{"formula": "amorphous InGaZnO₄ with a low mass density of 5.24 g cm⁻³", "case": "In atom (with a share of the trapped electrons; neighbours O at 2.13, 2.15 and 2.17 Å; nearest metal Zn at 2.71 Å; 2.02 Å from the defect) at an O vacancy holding one H (charge -1; as H on metal; the missing O was bonded to 2 In, 1 Ga and 1 Zn; nearest metals Zn at 1.8 Å, Ga at 1.9 Å, In at 2.0 Å, In at 2.6 Å and In at 3.8 Å)", "xc": "HSE06 ΔSCF on r²SCAN geometries", "remark": "not checked against measurements; a learned potential made the glass; it may ionize in a larger cell; metals trap two of the electrons, and in HSE06 such forms are almost never as stable as charge +1; without the cell's charged background, about 0.2 eV higher per unit of positive charge", "In 3d core-level binding energy shift relative to the In average in the defect-free film [eV]": -0.82}